trigonal TaMoN<sub>2</sub> (space group P-3m1, no. 164) by DFT (PBEsol) -> volume 10.2 A^3/atom
CaF2-type CoSi<sub>2</sub>, Si<sub>i</sub>[0] defect, 48-atom cell by DFT-LDA -> maximum host-atom displacement 2.037 Å
rhombohedral ordered In<sub>0.5</sub>Ga<sub>0.5</sub>N (010) (space group R-3m, no. 166), 4.8 Å film by DFT (r2SCAN) -> work function 4.83 eV
monoclinic Ga<sub>5</sub>AlAs<sub>6</sub> (space group Cm, no. 8) by DFT (PBE) -> formation energy -0.37 eV per atom